Simulation summary

layered hexagonal (held flat) GaN with Be on 8.33% of the cation sites and Si on 8.33% of the cation sites, stress-free, one quasi-random Ga40Be4Si4N48 cell by DFT-LDA (remark: not checked against measurements) => total energy difference with respect to the wurtzite phase 449.4 meV per formula unit
bare Ge(100), with buckled dimers (p(2×2)), Al atom (bonded to 3 Cl, and to Ge of the surface) of intact adsorbed AlCl3, coverage 0.78 per nm² by r2SCAN ΔSCF on r2SCAN+rVV10 geometries (remark: not checked against measurements) => aluminum 2p3/2 core-electron binding energy shift (ΔCEBE) from Al bonded to 3 Cl in gaseous AlCl$_{3}$ -3.53 eV, initial-state term of ΔE$_{B}$(Al 2p3/2) relative to Al attached to 3 Cl in AlCl$_{3}$ gas -1.10 eV, Al 2p3/2 final-state shift (screening part only) vs. Al bonded to 3 Cl in AlCl$_{3}$(g) -2.43 eV
Mo$_{3}$Al [Pm$\bar{3}$n], Ar interstitial, under 1 bar of Ar, if no compound forms by r2SCAN+rVV10 on rescaled r2SCAN geometries (remark: not checked against measurements) => log₁₀ c$_{eq}$ (dissolved Ar atoms per host atom, T = 100 °C) -177.5, log₁₀ c$_{eq}$ (dissolved Ar atoms per host atom, T = 400 °C) -101.5, log₁₀ c$_{eq}$ (dissolved Ar atoms per host atom, T = 800 °C) -66.3
amorphous 2:3:1 indium-gallium-zinc oxide, O atom (neighbours Ga at 1.93 Å (which has 4 O), In at 2.22 Å (6 O), Zn at 2.22 Å (4 O), In at 2.34 Å (6 O); 3.91 Å from the defect) at an O vacancy (charge +2; the missing O was bonded to 1 In and 2 Ga; nearest metals In at 1.9 Å, Ga at 2.5 Å, Ga at 2.6 Å, Ga at 3.0 Å and Ga at 3.3 Å) by DFT (r2SCAN) (remark: such values missed their lab check; a learned potential made the glass) => ¹⁷O quadrupolar coupling constant C_Q 2.94 MHz, electric field gradient asymmetry parameter 0.66
zinc and tin co-doped zinc blende GaN, 12.5 at.% Zn and 12.5 at.% Sn on the cation sublattice, stress-free, one quasi-random Ga36Zn6Sn6N48 cell by DFT-LDA (remark: not checked against measurements) => lattice parameter a 4.521 Å
dissociation of adsorbed SiH$_{3}$Cl into adsorbed SiH$_{2}$Cl and H on F-covered, Si-terminated tetragonal MoSi$_{2}$(112) (16.9 F nm⁻²), 1.24 nm² cell by harmonic transition-state theory on rev-vdW-DF2 (remark: this method missed its lab check on clean surfaces' barriers; the surface itself rearranges; the layer has a lower arrangement that the search missed; the layer rearranges into a higher form than its reference, and a lower one may exist; may include a further rebuilding of the surface) => base-10 logarithm of the forward reaction rate constant in s⁻¹ at 200 °C -8.0, base-10 logarithm of the forward reaction rate constant in s⁻¹ at 300 °C -4.7, base-10 logarithm of the forward reaction rate constant in s⁻¹ at 400 °C -2.3
amorphous 2:1:3 indium-gallium-zinc oxide, In atom (bonded to 5 O at 2.02 to 2.24 Å), defect-free, quenched sample 7 by DFT (r2SCAN) (remark: such values missed their lab check, which had only other elements; a learned potential made the glass; the sign means little, as η is near 1) => ¹¹⁵In quadrupole coupling C_Q (eQV_zz/h) -238 MHz, electric field gradient asymmetry parameter 0.90
reactant complex of the gas-phase abstraction MoH2(EtCp)2 + O → MoH(EtCp)2 + OH, triplet by PW6B95-D3(BJ)//ωB97X-D3(BJ) (remark: not checked against measurements) => relative enthalpy at 298 K (vs. separated reactants) -128.4 kJ mol⁻¹
amorphous In-Zn oxide (In:Zn = 1:1), nearest metal to an H on metal at an O vacancy holding two H (charge +2) by r2SCAN ΔSCF (remark: not checked against measurements; a learned potential made the glass; without the cell's charged background, about 0.2 eV higher per unit of positive charge; some sites include a lasting rearrangement of the glass) => In 3d binding energy minus its mean value in the defect-free film (averaged over 4 In sites) 0.23 eV, min. ΔBE(In 3d) (4 In sites, vs. mean In BE of the defect-free film) 0.00 eV, In 3d core-level binding energy shift relative to the In average in the defect-free film (maximum over 4 sites where the atom is In) 0.48 eV
gas-phase dissociative ionization e⁻ + SbMe2Ph → SbMePh⁺ + CH3 + 2 e⁻ by r2SCAN-D4//ωB97X-D3(BJ) (remark: not checked against measurements) => 0 K thermochemical limit for the reaction 9.30 eV
luzonite Ga3AlAs4 [P-43m], Pt on Al's site, an ordered alloy by DD-RSH-CAM => shortest Pt–As bond length, q = -1 2.41 Å, distance of the Pt atom from the lattice site, charge -1 0.00 Å, shortest Pt–As bond length, q = -2 2.42 Å, distance of the Pt atom from the lattice site, charge -2 0.01 Å
clean alpha-Al$_{2}$O$_{3}$ (1$\bar{1}$02), ordered monolayer of the alcohol C4H10O (R-OH → RO* + H*, R = butyl, H* on a surface anion) by rev-vdW-DF2 (remark: not checked against measurements; a small difference, which magnifies errors; at one density or more, protons moved, so the layer isn't quite the equation's product) => reaction energy ΔE$_{r}$ per molecule inserted into the monolayer (from 2.74 to 4.11 molecules/nm², negative if downhill) -2.0 eV
reaction Ti(CH3)2(Cp)* → Ti(CH3)2* + (Cp)* on Si/Ti-terminated Ti5Si3(0001) by rev-vdW-DF2 (remark: this method missed its lab check; the program warned about an electronic state; the saddle has no imaginary mode on a rigid slab; the barrier may be far too high, as the path may not begin at the reactant's lowest pose; an earlier saddle may be higher) => energy barrier for the surface reaction from the adsorbed initial state 0.53 eV
Ti2AlN [P63/mmc], O migration by the interstitial mechanism by RPBE on rescaled r2SCAN geometries (remark: not checked against measurements) => diffusion barrier in the (001) plane without zero-point correction 1.49 eV, energy barrier to diffusion parallel to the (001) plane with zero-point vibrational energy from r2SCAN 1.47 eV
reaction (EtCp)* → cyclo[C(CHCH3)CHCHCHCH]* + H* on Al-terminated Ni2Al3(10-11) by harmonic transition-state theory on r2SCAN+rVV10//rev-vdW-DF2 (remark: the same calculation in rev-vdW-DF2 missed its lab check on barriers) => base-10 logarithm of the forward reaction rate constant in s⁻¹ at 200 °C 2.8, base-10 logarithm of the forward reaction rate constant in s⁻¹ at 300 °C 4.6, base-10 logarithm of the forward reaction rate constant in s⁻¹ at 400 °C 5.9, log10 of the reverse reaction rate per site in s⁻¹ at unit coverages and 300 °C -0.3
gas-phase dissociative electron attachment e⁻ + FeCp(OH) → Fe(OH) + Cp⁻ by CCSD(T)//ωB97X-D3(BJ) (remark: not checked against measurements; a ground state's spin is unsure) => 0 K thermochemical limit for the reaction 2.01 eV
hexafluorobutadiene adsorbed on bare monoclinic HfO2(001), coverage 0.95 per nm², intact by r2SCAN+rVV10 (remark: the surface is metastable, as it has a lower form; at best metastable, as a reacted form is lower in r2SCAN+rVV10; a bond of the surface opens) => adsorbate charge state from Bader charge analysis (net charge, electron gain negative) -0.16 e, vacuum level shift ΔE$_{vac}$ due to adsorption 0.03 eV
near-interface Al_Ga in an a-HfO$_{2}$/a-InGa$_{3}$Zn$_{2}$O$_{8}$ stack, 0.6 Å into the amorphous InGa3Zn2O8 from interface 2, at a site bonded to 4 O, Fermi level at the VBM of amorphous InGa3Zn2O8, against fcc Al and α-Ga by hybrid DFT (HSE06) (remark: one site in one model; a hybrid's energy for a metal is a doubtful reference; not checked against measurements) => formation energy of the defect with charge q = 0 -2.72 eV
MoS2 [P63/mmc], 2H polytype, in shear on (0001) along [2-1-10], other stresses relaxed by rev-vdW-DF2 => true shear stress τ at γ = 1.4% 0.22 GPa, true shear stress τ at γ = 3.5% 0.50 GPa, true shear stress τ at γ = 5.2% 0.63 GPa, true shear stress τ at γ = 6.1% 0.66 GPa, true shear stress τ at γ = 7% 0.67 GPa, true shear stress τ at γ = 7.9% 0.65 GPa
ZrSi (zirconium monosilicide) [Cmcm], additional atom of zirconium, having taken the site of one Si, which it pushed off by r2SCAN + defect scattering theory (remark: not checked against measurements; may not be converged with the cell's size; less reliable, as a host atom has left its site) => direction-averaged residual resistivity per atomic percent in the dilute limit 71.9 μΩ cm per at.%, a-axis residual resistivity per atomic percent in the dilute limit 79.8 μΩ cm per at.%, Δρ$_{0}$,b/c in the dilute limit 75.3 μΩ cm per at.%, residual resistivity increase per at.% of defects along [001], dilute limit 60.6 μΩ cm per at.%
unbroken Al-O bond near the Al$_{2}$O$_{3}$-on-4H-SiC(0001) interface, 1.3 Å into the amorphous Al2O3 from interface 1, the Si face, (0001), of 4H-SiC against Al2O3, total charge 0, reaction: among the atoms of Al-O + HF, a step that breaks O-H and forms O-H by r2SCAN + harmonic transition-state theory (remark: one path at one site in one model; a more direct path may be much lower; only H's modes are counted; no tunnelling; not checked against measurements) => ratio of forward rate constants for H and D, k$_{f}$(H)/k$_{f}$(D), at 125 °C 2.3, ratio of forward rate constants for H and D, k$_{f}$(H)/k$_{f}$(D), at 400 °C 1.8, k$_{r}$,H/k$_{r}$,D at 125 °C 2.2, k$_{r}$,H/k$_{r}$,D at 400 °C 1.8
hydroxylated anatase TiO2(001), with 4.7 terminal OH per nm², C atom (in C4H8O; bonded to H, O and C, and to O of the surface) of reacted butanal (turned into C4H9O2 (with OH from the slab, on Ti)), coverage 0.78 per nm² by PBEsol ΔSCF on r2SCAN+rVV10 geometries (remark: the real surface's full reconstruction is left out; other products may be lower) => binding energy E$_{b}$ of the carbon 1s level with respect to the vacuum level of the surface without adsorbates (calibrated to one measured line) 293.20 eV
monoclinic P21/c ZrO$_{2}$ with 6.25% cation-site Ho doping and 1.56% of O sites vacant for charge compensation, stress-free, one quasi-random Zr30Ho2O63 cell by DFT (PBEsol) (remark: not checked against measurements) => short lattice constant of the pseudocubic cell 5.162 Å, intermediate pseudo-cubic cell parameter 5.215 Å, largest pseudocubic lattice parameter 5.320 Å
first intermediate in the aqueous cleavage of the Si-O bond of Si(OH)2F-OH by F⁻ with NH4⁺, 3 further explicit waters, etchant at 1 mol/L, its parts already together, associative path; at this point: adduct by B3LYP-D4/C-PCM => interatomic distance r(Si-O) for the bond to the departing group 1.682 Å
MgO (magnesia) [Fm$\bar{3}$m], Tc dopant on a Mg site, charge +1, spin 1, about D4h symmetry, nucleus: O with 1 Tc at 2.05 Å and 5 Mg at 2.14 to 2.19 Å, 2.05 Å from the atom with the most spin, mean of 2 alike by hybrid DFT (HSE06) => ¹⁷O Fermi contact term -2.01 MHz, anisotropic ¹⁷O hyperfine coupling constant b (A∥ = a + 2b) 4.21 MHz, nuclear quadrupole coupling constant of ¹⁷O -2.34 MHz, asymmetry parameter η 0.00, spin-up minus spin-down electron count in the atom's Voronoi cell 0.102 electrons, PAW-sphere s spin population of the atom 0.001 electrons
interstitial hydrogen near the interface between Si$_{2}$N$_{2}$O and Si(001), 2.7 Å into the Si from interface 1, bonded to 1 N at charge +1, bonded to 1 Si at charge -1 by hybrid DFT (HSE06) (remark: one site in one model; shallow levels aren't counted; its depth differs with its charge) => equilibrium charge state at E$_{F}$ = E$_{VBM}$ of Si 1 e, q(E$_{F}$ = E$_{C}$), Si -1 e
surface-fluorinated monoclinic ZrO$_{2}$($\bar{1}$11) (F coverage: 18.0 atoms/nm²), reaction Zr* + 4 F* + Zn(C2H5)2(g) → Zr vacancy + ZrF3(C2H5)(g) + ZnF(C2H5)(g) at a top Zr atom (originally bonded to 6 F; already out on the surface, 6.4 Å from its lattice site), in a rebuilt form of the surface, 1.33 nm² cell by rev-vdW-DF2//r2SCAN+rVV10 (remark: r2SCAN+rVV10 missed its lab check on which materials etch; the surface has many rebuilt forms, and lower ones may exist; the surface is metastable, as it has a lower form) => net reaction energy per atom removed 3.13 eV
H/AlN(000$\bar{1}$), reaction GaH(g) + H* → GaH2* (insertion in a surface bond) at a surface N atom, H on three top atoms in four, 1.00 nm² cell by HSE06-D3(BJ)//r2SCAN+rVV10 (remark: not checked against measurements) => barrier height referenced to the adsorbed state 1.41 eV, transition state energy with respect to the isolated reactants -0.22 eV, E$_{a}$,rev 1.58 eV
zircon-type hafnium orthosilicate, Y dopant on a Hf site, charge 0, spin 1/2, about C1 symmetry, nucleus: Si with 4 O at 1.61 to 1.66 Å, 2.91 Å from the atom with the most spin by hybrid DFT (HSE06) (remark: the defect's images may have set the spin's place; the isotropic part lacks core polarization) => smallest-magnitude principal value of the ²⁹Si hyperfine tensor 11.7 MHz, median-magnitude eigenvalue of A(²⁹Si) 13.2 MHz, ²⁹Si A-tensor eigenvalue of greatest magnitude 13.5 MHz
bare amorphous InGaZnO$_{4}$, recoil ejection of Ga from the surface, kick along the outward normal to the Ga atom, which has 4 Ga-O bonds to the surface and lies 1.28 Å below the highest atom, 1.16 nm² cell at 0 K by r2SCAN molecular dynamics (remark: not checked against measurements; it probably has to squeeze past another atom; a learned potential made the glass; from the kinematics of one elastic head-on hit from behind, so not a sputtering threshold) => minimum incident He ion energy to reach the recoil threshold 71.5 eV, minimum incident Ne ion energy to reach the recoil threshold 21.1 eV, minimum incident Ar ion energy to reach the recoil threshold 15.9 eV, minimum incident Kr ion energy to reach the recoil threshold 14.8 eV, minimum incident Xe ion energy to reach the recoil threshold 16.2 eV, min. e-beam energy for threshold recoil 348 keV
amorphous 3:1:1 indium-gallium-zinc oxide, Zn atom (bonded to 4 O; 3.61 Å from the defect) (the higher in coupling of 2 such) at an O vacancy holding two H (charge +2; as one H on metal and a hydroxyl; the missing O was bonded to 3 In and 1 Zn; nearest metals In at 2.1 Å, In at 2.2 Å, Zn at 2.7 Å, In at 2.7 Å and Zn at 2.9 Å) by DFT (r2SCAN) (remark: such values missed their lab check; a learned potential made the glass) => C_Q(⁶⁷Zn) 14.0 MHz, electric field gradient asymmetry parameter 0.81
SiH$_{3}$SiH$_{2}$SiH$_{2}$/TaSi$_{2}$(10$\bar{1}$2) (Si termination, CH$_{3}$ precoverage 7.9 nm⁻²), 1.53 nm² cell by RPBE//rev-vdW-DF2 (remark: the same calculation in rev-vdW-DF2 missed its lab check on clean surfaces; the surface itself rearranges; the layer rearranges into a higher form than its reference, and a lower one may exist; the layer has a lower arrangement that the search missed) => formation energy relative to SiH$_{4}$(g) and H$_{2}$(g) 1.37 eV